DFT results

r2SCAN+rVV10 predicts that Cd<sub>2</sub>MnS<sub>3</sub> (#186) (+1% biaxial strain in the (11-20) plane) (remark: not the ground state) has a theoretical E<sub>g</sub> of 0.98 eV.
HSE06 predicts that LaAuGa<sub>2</sub> (#166) (+3% biaxial strain in the (0001) plane) has a frequency of the lowest Γ-point optical mode (negative values denote imaginary frequencies) of 69.18 cm⁻¹.
PBEsol gives Sc<sub>3</sub>ZnGa<sub>2</sub> (#123) a V/N of 18.1 Å³ per atom.
PBEsol gives GaAl<sub>3</sub>BAs<sub>5</sub> (#160) a formation energy per atom of -0.20 eV per atom.